Simulation summary

nitrogen-on-oxygen substitutional defect in InGaZnO4 (amorphous), at an O site with original bond lengths of 1.85 and 1.86 Å (Ga–O) and 2.11 Å (Zn–O) / hybrid DFT (HSE06) (remark: a learned potential made the glass; not checked against measurements, and a related check on crystals missed; a single hole may be bound too weakly; one site in one model; includes a lasting rearrangement of the glass) / (1+/0) defect level below the bottom of the conduction band: 0.63 eV / (1+/0) defect level above the top of the valence band: 1.75 eV